Calculated properties

Compound	Symmetry	Theory	Surface energy per unit area [J/m2]
monoclinic Ba2MgSi2O7(021) surface	-	r²SCAN+rVV10	1.06
beta-Ga2Se3(021) surface	Cc	r2SCAN	0.47